Calculated properties

| compound | symmetry | system | theory | result | observed |
|---|---|---|---|---|---|
| Sc2SnB2 | P-6m2 | no spin | r²SCAN | formation energy -0.75 eV/atom | - |
| BaBe<sub>12</sub>Zn | #226 | - | r²SCAN | modulus of elasticity in shear 87.5 GPa; elastic modulus 198 GPa | - |
| Sc<sub>2</sub>Se<sub>3</sub> | #70 | - | r²SCAN | density 4.48 g/cm3; energy above the convex hull of competing phases -100 meV per atom; E<sub>coh</sub> per atom 5.10 eV/atom | density = 4.55 g/cm³ (Sc2S3 type, orthorhombic, 298 K), cohesive energy = 4.91 eV per atom (heats of formation) |
| YAu3S3 | Fddd | - | r2SCAN+rVV10 | formation energy -0.80 eV/atom | - |